Computed values

Within r2SCAN+rVV10//rev-vdW-DF2, an adlayer of NH2 on Si-terminated MnP-type RhSi(011) (axes b < a < c) (1.58 nm² cell) (remark: not checked against measurements; the surface itself rearranges; at best metastable in rev-vdW-DF2; may be far too high, as forms that rebuild the surface were set aside) is found to have a mean formation energy per adsorbate (15.2 per nm², against NH3(g) and H2(g)) of 0.01 eV.
Sn on W's site in W (space group Im-3m) was studied in r2SCAN (remark: the same calculation in PBEsol missed its lab check), where its relaxation volume equals 3.6 Å³, its slope of the formation energy with tensile biaxial strain in the (110) plane equals -86 meV/% and its slope of the formation energy with tensile strain under uniaxial stress along [100] equals -34 meV/%.
Within r2SCAN, the metal with the most spin at an O vacancy holding one H (charge 0; with one electron trapped on metals) in amorphous InGaZnO_x (In/Ga/Zn molar ratio 1/3/6) (remark: not checked against measurements; a learned potential made the glass; this method's Ga and In couplings were 30 to 70% too small in two measured radicals; the isotropic part lacks core polarization; such forms are almost never the stable ones; some sites may ionize in a larger cell) is found to have an isotropic ⁶⁹Ga hyperfine coupling (mean over 9 sites where that is Ga) of 1780 MHz, an isotropic ⁶⁹Ga hyperfine coupling (lowest of 9 sites where that is Ga) of 1009 MHz, an isotropic ⁶⁹Ga hyperfine coupling (highest of 9 sites where that is Ga) of 2588 MHz and a scatter (1σ) of the isotropic ⁶⁹Ga hyperfine coupling (over 9 sites where that is Ga) of 673 MHz.
Within r2SCAN-D4/SMD//B3LYP-D4, the reaction in which the OH⁻ anion in water splits the Si–N bond of Si(OH)-NH at one vertex of a Si$_{4}$(NH)$_{6}$ cage mimicking silicon nitride (all other vertices bearing H) (3 added explicit waters, c(etchant) = 1 mol/L, along the associative path) (remark: this method missed its lab check; the change with temperature is unreliable; ωB97M-V's Si-N barriers are far below those from measured etch rates) is found to have a log10 of the Eyring rate per bond in s⁻¹ (80 °C, 1 mol/L of etchant) of 3.4.
Within r2SCAN ΔSCF on r2SCAN+rVV10 geometries, an O atom (bonded to C and Si, and to Ru of the surface; one of 2 alike) of intact adsorbed Si(OEt)4 on Ru(0001) surface with a 1/4 ML p(2×2) oxygen adlayer in hcp hollow sites (coverage = 0.99/nm2) (remark: its lab check passed, but had no case like this) is found to have a core-level O 1s binding energy (from the Fermi level, calibrated to one measured line) of 532.43 eV.
Within CCSD(T)//ωB97X-D3(BJ), the gas-phase ion-pair formation e⁻ + In(OAc) → In⁺ + OAc⁻ + e⁻ (remark: not checked against measurements) is found to have a thermochemical threshold energy at 0 K of 6.95 eV.
Within PBE0-D3(BJ) on r2SCAN+rVV10 geometries, the reaction Si-N + HCl → Si-Cl + H-N of one molecule with one Si-N bond in amorphous SiCN:H dielectric whose H atomic fraction is 39% (represented by Si$_{36}$N$_{22}$C$_{28}$H$_{54}$) (arithmetic mean across 3 typical bonds) (remark: barely checked against measurements; the glass is a bond-switching model; probably about 0.2 eV too low, to judge by coupled cluster on molecules; many such bonds gave no path; at some sites a higher saddle may lie on the way) is found to have a transition-state energy (relative to the free gas and the empty glass) of 0.63 eV.
O-site F in amorphous In-Zn mixed oxide ([In]:[Zn] = 5:1) (averaged over sites) was studied in r2SCAN (remark: a learned potential made the glass; not checked against measurements; some sites trap no further electrons; some of its traps are shallow in r2SCAN, and may ionise in a larger cell), where its transition level below conduction band (+1/-1) equals -1.32 eV.
Within r2SCAN+rVV10, a vacuum-separated HfO$_{2}$ (201) slab containing 3 cation planes and constructed from the antipolar orthorhombic structure (space group Pbca) (hkl relative to a 10.0 Å × 5.2 Å × 5.0 Å cell, unpassivated) (remark: not checked against measurements; the film left that phase as it relaxed, and what it became depends on the search) is found to have an excess energy per surface area (mean of both faces, relative to the crystal) of 1.790 J/m², an energy relative to the bulk monoclinic (P21/c) phase of 1401.3 meV per cation and a magnitude of the difference between its faces' vacuum levels of 0.00 eV.
The recoil ejection of SiF2 from the surface of fluorine-modified silicon (100) (starting surface: clean, p(2×2) asymmetric dimers, amount added: 10.2 atoms/nm²) (COM kick to SiF$_{2}$ along the outward normal, E$_{recoil}$ = 5.413 eV, 2 Si-Si bonds to slab, group's Si at depth 1.49 Å from topmost atom, A$_{cell}$ = 1.18 nm², T = 0 K, one run) was studied in r2SCAN molecular dynamics, where its gain in potential energy (at 14.33 fs) equals 0.87 eV, its gain in potential energy (at 28.68 fs) equals 2.05 eV, its gain in potential energy (at 48.59 fs) equals 3.44 eV, its gain in potential energy (at 87.82 fs) equals 4.54 eV, its gain in potential energy (at 149.93 fs) equals 3.84 eV and its gain in potential energy (at 198.97 fs) equals 3.88 eV.
V-doped polar orthorhombic (Pca2_1) HfO$_{2}$ with V on 12.5% of the cation sites and compensating vacancies on 3.12% of the cation sites (fully relaxed Hf$_{27}$V$_{4}$O$_{64}$ supercell, one special quasi-random structure) was studied in r2SCAN+rVV10 (remark: not checked against measurements), where its Hill bulk modulus equals 177 GPa and its Hill shear modulus equals 85 GPa.
Within ωB97M-V/SMD//B3LYP-D4, the second intermediate in the aqueous cleavage of the Si-O bond of SiF3-OAs(OH)2 (a cluster model of arsenic-doped oxide) by acid hydrolysis with H3O⁺ (3 further explicit waters, etchant at 1 mol/L, associative path; at this point: adduct) is found to have a Si-O Wiberg bond order (bond to the leaving group) of 0.67, an intrinsic atomic orbital charge on the central Si of 1.98 e and an intrinsic atomic orbital charge on the leaving O of -0.95 e.